Calculations on tetragonal Ga<sub>20</sub>InAg<sub>3</sub>S<sub>32</sub> [I-42m, #121] with HSE06 yield a total magnetic moment per atom of 0.00 Bohr magnetons per atom.